Simulation summary

1. HfO$_{2}$ on Si(001) with an interfacial SiO$_{2}$ layer, Si atom (bonded to 2 O at 1.64 to 1.66 Å and 2 Si at 2.30 to 2.33 Å; bonded to the added O; 0.7 Å into the Si from the Si/SiO2 interface at the channel's upper face) at a Si dangling bond (backed by two Si and one O) with added OH (charge 0; 0.2 Å into the amorphous SiO2 from the Si/SiO2 interface at the channel's upper face) in a stack: r²SCAN ΔSCF on HSE06 geometries (remark: atoms' shifts narrowly missed their lab check; one small model of the interface; the frozen core made Si's shifts 12% too large in test molecules) Si 2p XPS chemical shift from the mean binding energy inside the defect-free silicon 1.51 eV
2. gaseous Hf(CH2Ph)Cl3, name: (benzyl)trichlorohafnium: binary-encounter-Bethe (BEB) theory on Hartree-Fock orbitals with an ωB97M-V threshold (remark: not checked against measurements; Hartree-Fock's electronic state may differ from DFT's) maximum total electron-impact ionization cross section 27.0 Å², electron energy at the ionization cross section maximum 74 eV
3. reaction Ti(CH3CH(CH3)O)2* + H* → Ti(CH3CH(CH3)O)* + CH3CH(CH3)OH* on Si-terminated C49-TiSi2(021) (axes a < c < b): optB88-vdW//rev-vdW-DF2 (remark: the same calculation in rev-vdW-DF2 missed its lab check; the surface itself rearranges; only an estimate, as no saddle converged) E$_{a}$ relative to separately adsorbed reactants 1.68 eV
4. 1-methoxy-2-methyl-2-propanol adsorbed on hydroxylated α-Al2O3(0001), with 15.3 bridging OH per nm², non-dissociative adsorption, θ = 0.73 nm⁻²: r²SCAN+rVV10 (remark: not checked against measurements) E$_{ad}$ (negative values indicate attraction to the surface) -1.04 eV
5. amorphous Ga-Zn-O with Ga:Zn = 1:1, O atom (bonded to 1 Ga and 2 Zn at 1.79 to 1.95 Å), melt-quench model no. 2, without defects: HSE06 on r²SCAN geometries (remark: such values missed their lab check; a learned potential made the glass; the sign means little, as η is near 1) ¹⁷O NMR quadrupolar coupling parameter C_Q -4.87 MHz
6. α-cristobalite SiO2(101) with 2.4 OSiMe3 and 2.4 OH per nm², band of the antisymmetric Si-O stretch of O bonded to two Si (the lower in wavenumber of 2 such; 3 modes per cell), 1.6 nm² cell: PBEsol (remark: one of several forms of this termination) average length of the stretching bonds 1.636 Å
7. a-InGaZnO$_{4}$ (cooling rate 270 K/ps), O atom (bonded to 1 In, 1 Ga and 1 Zn; 3.19 Å from the defect) at interstitial H (charge -1; as H on metal; nearest metals In at 1.8 Å, Zn at 2.0 Å, Zn at 2.5 Å, Ga at 3.2 Å and Zn at 3.2 Å): r²SCAN (remark: such values missed their lab check; a learned potential made the glass; usually not the lowest form at this charge; includes a lasting rearrangement of the glass) ¹⁷O NMR quadrupolar coupling parameter C_Q -4.56 MHz, quadrupole asymmetry parameter η 0.39
8. T-phase (P42/nmc) ZrO$_{2}$ (112) film with 8 layers of metal ions and vacuum on both sides, indexed in a 3.6 × 3.6 × 5.2 Å basis, double-sided H$_{2}$O adsorption, 5 per side per 37 Å² cell: one-shot HSE06 on r²SCAN+rVV10 orbitals and geometries (remark: not checked against measurements; it may have no barrier to the lower form; some molecules are loosely bound and turn easily; sensitive to the arrangement of H; only metastable; the k-mesh can miss a band edge) electron affinity from the bulk CBM, averaged over both surfaces 0.94 eV